{"formula": "TiFeCoGe", "sg": "F4̄3m", "case": "same cell size and shape as CrFeCoGe", "xc": "MACE-MPA-0 (machine-learned potential)", "B0 [GPa]": 271}
{"formula": "Sc₄InSnC₂", "sg": "P6̄m2", "xc": "GGA-PBEsol", "B0 [GPa]": 95}
{"formula": "TiCoAl", "sg": "P6̄2m", "xc": "SevenNet-l3i5 (machine-learned potential)", "B0 [GPa]": 179}
{"formula": "Ca₆SO₂I₆", "sg": "P3̄1m", "xc": "SevenNet-l3i5+D3(BJ) (machine-learned potential)", "B0 [GPa]": 26}
{"formula": "Pt₂AgNiSi₄", "sg": "Pm", "xc": "MACE-MPA-0 (machine-learned potential)", "B0 [GPa]": 143}
{"formula": "MgWMn₂B₄", "sg": "Pmmm", "xc": "r²SCAN", "remark": "doubtful", "B0 [GPa]": 200}
{"formula": "Sc₄Ni₃In", "sg": "R3̄m", "xc": "GGA-PBEsol", "B0 [GPa]": 105}
{"formula": "ReMn₂Ga", "sg": "Fm3̄m", "xc": "GGA-PBEsol", "B0 [GPa]": 283}
{"formula": "Ca₂SrAl₂As₄", "sg": "C2/m", "xc": "PET-MAD-S 1.6 (machine-learned potential)", "B0 [GPa]": 42}
{"formula": "Sc₅Co₄Cu", "sg": "P4/mmm", "xc": "SevenNet-0 (machine-learned potential)", "B0 [GPa]": 128}
{"formula": "CsAuHgS₂", "sg": "Cmme", "xc": "r²SCAN", "B0 [GPa]": 20}
{"formula": "MgSnF₆", "sg": "P312", "xc": "PBEsol+D3(BJ)", "B0 [GPa]": 60}
{"formula": "Al₈P₅As₃", "sg": "Amm2", "case": "same cell size and shape as Al₈P₅Sb₃", "xc": "r²SCAN", "B0 [GPa]": 55}
{"formula": "W₄NiGaS₈", "sg": "F4̄3m", "xc": "MACE-MPA-0 (machine-learned potential)", "B0 [GPa]": 152}
{"formula": "Rb₂NaCoH₆", "sg": "P3̄m1", "xc": "SevenNet-0 (machine-learned potential)", "B0 [GPa]": 11}
{"formula": "ZrTiCu", "sg": "Cmmm", "xc": "HSE06", "B0 [GPa]": 116}